DFT results

When the reaction cyclo[CH(CH(CH3)2)CH2CH2CH(CH3)CH2CH2]* → cyclo[C(CH(CH3)2)CH2CH2CH(CH3)CH2CH2]* + H* on Ru(0001) is calculated with r2SCAN+rVV10//rev-vdW-DF2 (remark: the same calculation in rev-vdW-DF2 missed its lab check), the activation barrier from the adsorbed reactant is 0.93 eV and the energy of the transition state relative to the gas-phase reactant is -0.48 eV.
We ran RPBE on rescaled r2SCAN geometries on an interstitial F atom in titanium monoaluminide (space group P4/mmm, No. 123) (most stable site, F next to 1 Al and 4 Ti, F taken from F2 gas) (remark: not checked against measurements; run without spin, though r2SCAN would give the crystal moments) and found that its solution energy (without zero-point energy) is -1.44 eV and its solution energy (with zero-point energy from r2SCAN) is -1.41 eV.
When a vacancy of Al next to interstitial H in wurtzite AlN (space group P63mc) (charge -1, spin 1/2, about Cs symmetry, nucleus: Al with 4 N at 1.89 to 1.91 Å, 2.8 Å from the atom with the most spin) is calculated with DFT-HSE06 (remark: the isotropic part lacks core polarization), the principal ²⁷Al hyperfine value (smallest in size) is 3.22 MHz, the principal ²⁷Al hyperfine value (middle in size) is 3.22 MHz and the principal ²⁷Al hyperfine value (largest in size) is 4.32 MHz.
We ran r2SCAN+rVV10 on MoO2Cl2 adsorbed on a full inhibitor layer of CF3COOH (bound by CF3COOH + OH* → C2O2F3* + H2O; 3.6 per nm²) on amorphous Al2O3 with 7.2 OH per nm² (1.11 nm² cell) (remark: one patch of a glass that a learned potential made; the slab has a lower form) and found that its shortest distance from the molecule's O to the surface's Al is 2.06 Å, its height of the precursor's Mo above the undisturbed layer's top heavy atom is -1.4 Å and its net Bader charge of the adsorbed molecule is 0.02 e.
We ran DFT-HSE06 on a substitutional F impurity at the As site in gallium(III) arsenide (in its lowest form at each charge) and found that its relaxation volume (charge +2, Fermi level at the valence band top) is 9.4 Å³, its relaxation volume (charge +2, Fermi level at the conduction band bottom) is 47.2 Å³, its slope of the formation energy with tensile biaxial strain in the (001) plane (charge +2, Fermi level at the valence band top, minimum over orientations) is -70 meV/%, its slope of the formation energy with tensile biaxial strain in the (001) plane (charge +2, Fermi level at the valence band top, maximum over orientations) is -5 meV/%, its slope of the formation energy with tensile strain under uniaxial stress along [110] (charge +2, Fermi level at the valence band top, minimum over orientations) is -47 meV/% and its slope of the formation energy with tensile strain under uniaxial stress along [110] (charge +2, Fermi level at the valence band top, maximum over orientations) is 41 meV/%.
We ran G0W0 from r2SCAN + r2SCAN relaxation energies on a substitutional F impurity at the N site in disilicon dinitride oxide (space group Cmc2$_1$, No. 36) (remark: a charge may not be stable; the host's gap may be too narrow; the carriers probably lie mostly on the host's atoms; not converged with the cell's size; not checked against measurements) and found that its transition level above valence band (0/-1) is 5.24 eV and its transition level above valence band (-1/-2) is 5.19 eV.
We ran PBEsol ΔSCF on r2SCAN+rVV10 geometries on a surface Si atom (bonded to O and 3 C; 1.6 Å below the surface's top heavy atom; one of 12 alike) of 4H-SiC(0001), with one OH on each top Si atom (remark: an idealized termination) and found that its core-level Si 2p3/2 binding energy (from the vacuum level, calibrated to one measured line) is 105.62 eV and its core-level Si 2p3/2 binding-energy shift (relative to the substrate's own line) is 0.32 eV.
We ran DFT-r2SCAN on Sb_i in amorphous Si$_3$N$_4$ (charge 0, mean over cells) (remark: a learned potential made the glass; the guest binds to a flaw of the glass in some cells) and found that its Bader charge of Sb (at the start of migration) is 0.62 e, its net spin moment (at the start of migration) is 1 μB, its distance from Sb to its nearest atom (at the start of migration) is 2.18 Å and its strain energy of the glass (at the start of migration) is 3.94 eV.
We ran DFT-r2SCAN on a Ga atom (bonded to 4 O; 3.82 Å from the defect) at interstitial H (charge -1; as H on metal; nearest metals In at 1.8 Å, Ga at 2.8 Å, In at 3.1 Å, In at 3.1 Å and Zn at 3.2 Å) in underdense amorphous InGaZnO$_4$ of density 4.75 g/cm³ (remark: not checked against measurements; a learned potential made the glass; usually not the lowest form at this charge; without the cell's charged background, about 0.2 eV higher per unit of positive charge; with the core hole its sign may differ) and found that its initial-state Ga 1s binding-energy shift (relative to its element's mean in the defect-free film) is -0.27 eV and its initial-state Ga 1s binding-energy shift (relative to the same atom without the defect) is -0.10 eV.
When Cu_2 on bare Si(100)-p(2×2) with tilted (buckled) dimers (unreacted with the surface) is calculated with r2SCAN+rVV10 (remark: this method missed its lab check; may include a change of the surface itself; an atom lies within the surface), the energy of the heaped or upright form less the flat-lying form is 0.30 eV.
We ran detailed balance with unit sticking on rev-vdW-DF2 on CH$_3$CH$_2$CH$_2$CH$_3$(ads) on Si-terminated WSi$_2$(112), tetragonal phase (remark: this method missed its lab check on binding energies) and found that its log10 of the desorption rate constant in s⁻¹ (200 °C) is 11.6, its log10 of the desorption rate constant in s⁻¹ (300 °C) is 12.2 and its log10 of the desorption rate constant in s⁻¹ (400 °C) is 12.6.
We ran ωB97M-V/SMD//B3LYP-D4 on Si–Si bond oxidation in Si(SiH$_3$)$_2$(OH)-SiH$_3$ (Si cluster model) by aqueous HO$_2$⁻ (no further explicit waters, etchant at 1 mol/L, multistep oxidation) (remark: this method missed its lab check; with so few waters the separated reactants lie too high, so the etchant seems too reactive) and found that its Gibbs energy barrier at 25 °C (largest rise from the reactants or any minimum reached first) is 38.2 kJ/mol and its log10 of the Eyring rate per bond in s⁻¹ (25 °C, 1 mol/L of etchant) is 6.1.
We ran harmonic transition-state theory on optB88-vdW//rev-vdW-DF2 on the reaction Sc(CH3)Cp2* + H* → ScCp2* + CH4* on Al/Sc-terminated Al3Sc(111) (remark: the same calculation in rev-vdW-DF2 missed its lab check on barriers; the barrier may be far too high, as the path may not begin at the reactant's lowest pose) and found that its log10 of the forward rate constant in s⁻¹ (200 °C, per site at unit coverages) is -0.5, its log10 of the forward rate constant in s⁻¹ (300 °C, per site at unit coverages) is 2.1, its log10 of the forward rate constant in s⁻¹ (400 °C, per site at unit coverages) is 3.9 and its log10 of the backward rate constant in s⁻¹ (300 °C, per site at unit coverages) is -1.5.
We ran transition-state theory on ωB97M-V//PBE0-D3(BJ) on the gas-phase reaction SiMe2Cl2 + H2O → SiMeCl2(OH) + CH4 (remark: not checked against measurements; the barrier from the reactants' complex may be much higher) and found that its log10 of the rate per molecule in s⁻¹ under 100 Pa of the co-reactant (200 °C) is -18.5, its log10 of the rate per molecule in s⁻¹ under 100 Pa of the co-reactant (300 °C) is -14.9 and its log10 of the rate per molecule in s⁻¹ under 100 Pa of the co-reactant (400 °C) is -12.3.
We ran HISS on an O vacancy in monoclinic hafnium dioxide (on the O site with 3 Hf neighbours at a mean 2.08 Å, net spin 0 μB at charge +2 and 1 μB at charge +1) (remark: the host also self-traps holes; such values missed their lab check) and found that its vertical emission energy if radiative (hole capture at charge +1) is 2.89 eV and its vertical photoionization energy (hole release from charge +2) is 5.60 eV.
We ran r2SCAN+rVV10 on single cesium adatom on suspended monolayer ZrS$_2$ (1T polytype) without defects (where it lands) (remark: the spin state depends on the k-mesh) and found that its Hirshfeld moment of Cs is 0.00 μB and its net spin moment is 1 μB.
When Rh deposition on an Rh(111) substrate by thermal ALD with sequential exposures to Rh(CH$_2$CHCH$_2$)(CO)$_2$ and then NH$_3$ (doses: 10 Pa for 2 s then 100 Pa for 10 s, with 5 s purges) is calculated with a mean-field microkinetic model on RPBE//rev-vdW-DF2 (worse than guessing on published processes) (remark: this model missed its lab check; the model has no sink for the precursor's carbon, so any that stays limits growth; no growth of Rh, with solid C favoured; that may be false, as this functional puts deposition too far uphill), the net Rh growth per cycle (100 °C) is 0.00 atoms/nm².
When a C atom (in C3H9O3Si; bonded to 3 H and Si; one of 2 alike) of the adsorbed product of the step O-SiMe3* + O3 → O-SiMe2(CH2-OOOH)* (earlier: SiMe3(NMe2) binds at O-H and loses NMe2 as HNMe2) on hydroxylated α-cristobalite SiO$_2$(101) (single silanols, 4.9 OH/nm²) (coverage 0.61 per nm²) is calculated with r2SCAN ΔSCF on r2SCAN+rVV10 geometries (remark: not checked against measurements; the product may have lower forms), the core-level C 1s binding-energy shift (relative to C bonded to 3 H and Si in gaseous SiMe3(NMe2)) is -0.01 eV, the initial-state part of the C 1s shift (relative to C bonded to 3 H and Si in gaseous SiMe3(NMe2)) is 0.60 eV and the final-state (screening) part of the C 1s shift (relative to C bonded to 3 H and Si in gaseous SiMe3(NMe2)) is -0.61 eV.
When a neutral P atom on Si's site in Cl-terminated Si(110) (1.25 nm² cell) is calculated with r2SCAN+rVV10 (remark: this method missed its lab check; includes the strain of a crowded layer), the segregation energy from the sixth atomic layer to the top atomic layer (negative if favourable) is 0.31 eV, the segregation energy from the sixth atomic layer to the second atomic layer (negative if favourable) is -0.10 eV, the segregation energy from the sixth atomic layer to the third atomic layer (negative if favourable) is 0.00 eV, the segregation energy from the sixth atomic layer to the fourth atomic layer (negative if favourable) is -0.03 eV and the segregation energy from the sixth atomic layer to the top atomic layer, with that site's Cl gone to the gas as ½ Cl2 (negative if favourable) is 0.25 eV.
We ran r2SCAN+rVV10 on one NH3 molecule in F-doped silicon oxide (SiOF) with 7 at.% F (amorphous Si$_{36}$F$_8$O$_{68}$ model) (at one cell's lowest site, centred 1.19 Å from the nearest atom of the undisturbed glass, closest contact N to Si 1.97 Å) (remark: not checked against measurements; the glass is a bond-switching model) and found that its solution energy (from the free gas, negative if bound) is -0.55 eV and its zero-point correction to the solution energy is 0.17 eV.
We ran DLPNO-CCSD(T)/CBS//B3LYP-D4 plus ωB97M-V/SMD solvation on the aqueous oxidation of the Ge-Si bond of Ge(SiH3)(OH)2-SiH3 (a cluster model of SiGe) by HO2⁻ (1 further explicit water, etchant at 1 mol/L, multistep oxidation) (remark: this method missed its lab check; with so few waters the separated reactants lie too high, so the etchant seems too reactive) and found that its Gibbs energy of the reactant complex relative to the separated reactants (25 °C) is 6.7 kJ/mol, its Gibbs energy of the first transition state relative to the separated reactants (Si-O forms, 25 °C) is 15.6 kJ/mol, its Gibbs energy of the first intermediate relative to the separated reactants (with the bond whole, 25 °C) is -20.8 kJ/mol, its Gibbs energy of the second intermediate relative to the separated reactants (with the bond broken and nothing in its place, 25 °C) is -31.2 kJ/mol, its Gibbs energy of the third transition state relative to the separated reactants (Ge-O forms and O-O breaks, 25 °C) is 1.3 kJ/mol and its Gibbs energy of the product complex relative to the separated reactants (25 °C) is -470.7 kJ/mol.
When the reaction BH* → B* + H* (decomposition of an adsorbed fragment; the group's H moves to a surface Ge atom that is three or more bonds from its site) bridging neighbouring atoms of two dimers in one row (Ge and Ge) on otherwise clean 1 ML Ge/Si(001)-(2×1) (2.36 nm² cell) is calculated with rev-vdW-DF2//r2SCAN+rVV10 (remark: not checked against measurements; a state with two lone dangling bonds may have a lower, spin-polarized form; its electronic state is in doubt; the reference surface relaxed to a lower form; the surface rearranged as it relaxed), the reaction energy is 1.46 eV.
We ran ωB97M-V//ωB97X-D3(BJ) on the gas-phase dissociative electron attachment e⁻ + CoCl(NH2) → CoCl⁻ + NH2 (remark: not checked against measurements) and found that its thermochemical threshold energy at 0 K is 1.92 eV.
We ran DFT-r2SCAN on the complex formed by an O vacancy and an O vacancy in monoclinic zirconium oxide (charge 0, on the O site with 4 Zr at 2.15 to 2.27 Å) (remark: the vacancy's electrons may be shared out unevenly) and found that its Bader charge of Zr (one atom 3.4 Å from the defect's centre) is 2.40 e, its Bader charge of O (mean over 2 atoms 3.6 Å from the defect's centre) is -1.31 e and its Bader charge of O (mean over 2 atoms 3.8 Å from the defect's centre) is -1.38 e.
We ran ωB97M-V//PBE0-D3(BJ) on gaseous HfH (remark: spin-orbit coupling is treated only roughly) and found that its ground-state spin multiplicity is 2.
When P on Si's site in β-Si3N4 (space group P63/m) (charge -1, P relaxed off the site, like an interstitial beside a vacancy) is calculated with DFT-r2SCAN, the distance from P to N (the nearest N among the neighbors of P and of its starting site) is 1.72 Å, the stretching force constant between P and N (the nearest N among the neighbors of P and of its starting site) is 14.4 eV/Å², the distance from P to N (the 2nd to 3rd nearest N among the neighbors of P and of its starting site) is 1.77 Å, the stretching force constant between P and N (the 2nd to 3rd nearest N among the neighbors of P and of its starting site) is 9.9 eV/Å², the distance from P to N (the 4th nearest N among the neighbors of P and of its starting site) is 3.20 Å and the stretching force constant between P and N (the 4th nearest N among the neighbors of P and of its starting site) is -0.8 eV/Å².
When H2O adsorbed on fluorinated bixbyite In2O3(111), with 10.1 F per nm² (coverage 0.56 per nm², intact) is calculated with RPBE-D3//r2SCAN+rVV10 (remark: not checked against measurements; one of several forms of this termination; a bond of the surface opens), the adsorption energy (negative if bound) is -1.05 eV.
When the reaction SiHI2* → SiI2* + H* on Si-terminated TaSi2(10-12) is calculated with harmonic transition-state theory on optB88-vdW//rev-vdW-DF2 (remark: the same calculation in rev-vdW-DF2 missed its lab check on barriers), the log10 of the forward rate constant in s⁻¹ (200 °C) is 10.8, the log10 of the forward rate constant in s⁻¹ (300 °C) is 11.2, the log10 of the forward rate constant in s⁻¹ (400 °C) is 11.5 and the log10 of the backward rate constant in s⁻¹ (300 °C, per site at unit coverages) is 10.6.
We ran PBE0-D3(BJ)//ωB97X-D3(BJ) on the electron-induced loss of a singly charged oxygen cation from gas-phase MnOBr leaving neutral MnBr and 2 free electrons (remark: not checked against measurements) and found that its thermochemical threshold energy at 0 K is 17.75 eV.
We ran r2SCAN on r2SCAN+rVV10 geometries on a surface Al atom (bonded to 6 Ru and 4 Al, and to Ta of the adsorbate; level with the adsorbate-free surface's top heavy atom; one of 2 alike) beside reacted TaCl5 (split into Cl4Ta (on Al and Ru) and Cl (on Al and Ru)) on clean RuAl(110) (coverage 1.00 per nm²) (remark: other products may be lower) and found that its Bader charge of Al (ground state) is 1.82 e and its Bader charge of Al (with the core hole, counting its charge) is 0.36 e.
When a shorted capacitor of tetragonal (P4mm) PbTiO3 (001) between Pt(001) electrodes (17 cation planes thick, ending in PbO, fcc Pt strained to fit the film, abrupt single-domain model, with La in place of all the outermost cations at its top interface) is calculated with LDA on r2SCAN+rVV10 geometries (remark: not checked against measurements; carriers spilled into the film in r2SCAN+rVV10, so barriers and fields reflect a pinned band edge, not the interface; a band edge is near the Fermi level in r2SCAN+rVV10, so carriers may spill into the film; such voltages were far off in lab checks, mostly with the wrong sign), the built-in voltage (top electron barrier minus bottom, at zero displacement field) is -0.46 V.
When an N(Si)2 dangling-bond defect near the interfaces of Si$_3$N$_4$ with the polar faces of Al$_{0.25}$Ga$_{0.75}$N (3.3 Å into the amorphous Si3N4 from interface 1, the metal face, (0001), of Al0.25Ga0.75N against Si3N4, total charge 0, reaction: N• + H2 → N-H + H) is calculated with DFT-r2SCAN (remark: one path at one site in one model; not checked against measurements), the energy of the initial state relative to the neutral dangling bond alone and H2 in the gas is 0.45 eV, the energy of the transition state relative to the neutral dangling bond alone and H2 in the gas is 0.65 eV, the energy of the final state relative to the neutral dangling bond alone and H2 in the gas is -0.05 eV and the reaction energy from separated reactants to separated products is -0.05 eV.